Computed values

compound  case  functional  remark  passivation reaction energy (negative if exothermic) exchanging atoms with F2 molecules and O2 molecules (Fermi level at mid-gap of monolayer MoS2) [eV]
O dangling bond (backed by two Al) with F in place of the O near the interface of amorphous Al2O3 on monolayer MoS2  2.0 Å into the amorphous Al2O3 from interface 2  HSE06+D3(BJ)  one site in one model; not checked against measurements  -2.84